Computed values

Q: What does DLPNO-CCSD(T)/CBS//B3LYP-D4 plus ωB97M-V/SMD solvation with no outer waters give for the aqueous equilibrium [Au(H2O)2]⁺ + C3H4N2 ⇌ [Au(C3H4N2)(H2O)]⁺ + H2O (ligand, in any protonation state: pyrazole) (remark: the same calculation in ωB97M-V/SMD missed its lab check; the method's mean absolute error on like measurements is 9.5 log units)?
A: The lg K for complex formation at 25 °C is 12.2.

Q: What does HSE06 give for Er_Si in diamond cubic elemental silicon (μi = μi(pure element) for every species) (remark: not converged with the cell's size; the guest's 4f shell is frozen; not checked against measurements)?
A: The E_f(q = +1, EF = E_VBM) is 2.24 eV and the E_f(q = 0, EF = E_VBM) is 2.60 eV.

Task: estimate the HSE06 on r2SCAN geometries result for an O atom (neighbours Ga at 1.80 Å (which has 3 O), Zn at 1.94 Å (4 O), In at 2.17 Å (6 O); 2.84 Å from the defect) at an O vacancy (charge +1; the missing O was bonded to 3 Ga; nearest metals Ga at 1.8 Å, Ga at 1.8 Å, Ga at 2.4 Å, Ga at 3.3 Å and Zn at 3.4 Å) in a-In–Ga–Zn–O with cation ratio In:Ga:Zn = 1:2:1 (remark: a learned potential made the glass; this form is never the stable one in HSE06).
Answer: s-orbital spin population in the atom's PAW sphere 0.005 electrons and p-projected spin density integrated over the atomic PAW sphere 0.065 electrons

Task: estimate the RPBE ΔSCF on r2SCAN+rVV10 geometries result for an N atom (bonded to H and 2 C) of gaseous N,N'-diisopropyl-N'',N''-dimethylguanidine (Hguan) (free gas-phase molecule).
Answer: binding energy Eb of the nitrogen 1s level with respect to the vacuum level on a scale anchored to one measured peak 404.51 eV and ΔBE(N 1s) vs. gas-phase NH3 (reference N bonded to 3 H) -1.01 eV